Calculated properties

## Cs2AgBiBr6 (I4/mmm), I substituting for Br, 1 in 18
HSE06 results
calculated largest spacing between adjacent energy levels near the Fermi level: 1.991 eV
calculated electronic gap between occupied and empty levels: 1.991 eV
expt.: undoped Cs2AgBiBr6 (double perovskite, Fm-3m): band gap = 2.19 eV